## AlCu$_{2}$Ni$_{3}$(0001) surface in No. 164, 18.5 Å thick
r2SCAN+rVV10 results
density of states N(E) averaged over approximately E$_{F}$ ± 0.2 eV: 0.822 states/eV per atom

## Ca$_{2}$O$_{4}$Sn(1 0 0) surface in No. 55, 11.5 Å thick
HSE12s results
EA: 3.55 eV

## Pb$_{3}$Se$_{2}$Te(1 1 0) surface in No. 10, 3.8 Å thick
mBEEF results
calculated minimum direct band gap: 0.513 eV

## GeO$_{6}$Ta$_{2}$ in No. 9
DD-r2SCANH results
calculated largest gap near E$_{F}$: 3.847 eV
calculated HOMO-LUMO energy gap ΔE$_{HL}$: 3.847 eV

## CsFeMo2O8 in P-3, neutral Li interstitial, 36-atom cell
HSE06 hybrid DFT results
remark: not the ground state
calculated largest gap near E$_{F}$: 1.848 eV
calculated HOMO-LUMO energy gap ΔE$_{HL}$: 0.652 eV
cell spin magnetic moment: 14 Bohr magnetons
maximum site-projected spin moment: 4.202 Bohr magnetons

## Cu$_{4}$RuY$_{5}$, (110)-oriented slab, around 7 angstroms thick, outermost copper swapped out for palladium
DFT (PBEsol) results
density of states N(E) averaged over approximately E$_{F}$ ± 0.2 eV: 0.719 states/eV per atom

## Co2Pt2Cu in Imm2, (110) surface, 4.3 Å film
SOGGA results
net magnetic moment μ: 0.89 μB/atom

## N$_{8}$Y$_{5}$Zr$_{3}$ in No. 166, neutral N vacancy (VN) (next to 3 Y and 3 Zr), simulation box of 32 atoms
v2-sregTM results
density of states N(E) averaged over approximately E$_{F}$ ± 0.4 eV: 0.240 states/eV per atom

## Ba$_{3}$Mg$_{2}$Zn(1 0 1) surface in No. 123, 11.7 Å thick
r2SCAN meta-GGA results
mean nearest-neighbour distance: 3.297 angstrom
film thickness (nucleus to nucleus): 10.63 angstrom
smallest interatomic separation: 2.998 angstrom

## NiWO4 in P2/c, As substituting for W, 25% As
r2SCAN meta-GGA results
remark: not the ground state
cell spin magnetic moment: 7.019 Bohr magnetons
maximum site-projected spin moment: 1.641 Bohr magnetons

## Cu$_{5}$NiPt$_{2}$ in No. 55, neutral Ni-on-Cu antisite (NiCu) (site 3 of 3), 32-atom cell, μ$_{i}$ = μ$_{i}$(pure element)
r2SCAN+rVV10 results
E$_{form}$: 0.27 eV

## Mn3ZnF8 in C222, neutral F vacancy (site 3 of 3), 36-atom cell
CAM-B3LYP results
remark: not the ground state
calculated largest gap near E$_{F}$: 4.795 eV
calculated HOMO-LUMO energy gap ΔE$_{HL}$: 4.795 eV
cell spin magnetic moment: 44 Bohr magnetons
maximum site-projected spin moment: 4.482 Bohr magnetons

## YMnGe in Pnma, Mo substituting for Mn, 1 in 8
MS1 results
density of states N(E) averaged over approximately E$_{F}$ ± 0.4 eV: 0.650 states/eV per atom
spin polarization P close to the Fermi level: -6.45 %
cell spin magnetic moment: 2.909 Bohr magnetons
maximum site-projected spin moment: 3.610 Bohr magnetons

## Pt$_{2}$Rh$_{5}$ in No. 139, neutral Rh vacancy (VRh) (site 1 of 3), simulation box of 35 atoms
DFT (PBEsol) results
density of states N(E) averaged over approximately E$_{F}$ ± 0.4 eV: 1.440 states/eV per atom

## Ga$_{4}$LaNiRh$_{2}$(10-10) surface in No. 166, 6.0 Å thick
r2SCAN meta-GGA results
density of states N(E) averaged over approximately E$_{F}$ ± 0.2 eV: 0.691 states/eV per atom

## Ir5Rh3 in Cmmm, Ag substituting for Rh (next to 10 Ir and 2 Rh), 1 in 12
rev-vdW-DF2 results
density of states N(E) averaged over approximately E$_{F}$ ± 0.4 eV: 1.103 states/eV per atom

## CoPTe(1 1 0) surface in No. 14, 12.2 Å thick
MACE-MPA-0 (machine-learned potential) results
E$_{surf}$: 0.87 J/m^2

## AuCu3 in P63/mmc, Ag substituting for Cu, 1 in 18
DFT (PBEsol) results
density of states N(E) averaged over approximately E$_{F}$ ± 0.4 eV: 0.325 states/eV per atom

## CaS$_{2}$Y in No. 194
HISS results
density of states N(E) averaged over approximately E$_{F}$ ± 0.4 eV: 0.295 states/eV per atom

## La$_{3}$N$_{6}$Ta$_{2}$, (101)-oriented slab, slab thickness of about 12 Å
HSE06 hybrid DFT results
workfunction: 2.29 eV

## C$_{2}$N$_{3}$OZr$_{6}$ in No. 12
r2SCAN meta-GGA results
mean atomic volume: 12.4 Å³ per atom

## In3GaAs2Sb2 in C2/m, (100) surface, 6.7 Å film
PET-MAD-S 1.6 (machine-learned potential) results
E$_{surf}$: 0.70 J/m^2

## Mo$_{6}$NbW$_{3}$(1 0 0) surface in No. 11, 14.9 Å thick
r2SCAN+SOC results
workfunction: 3.52 eV

## OSY in No. 64, neutral O vacancy (VO), simulation box of 36 atoms
HSE06 hybrid DFT results
calculated largest gap near E$_{F}$: 1.095 eV
calculated HOMO-LUMO energy gap ΔE$_{HL}$: 1.095 eV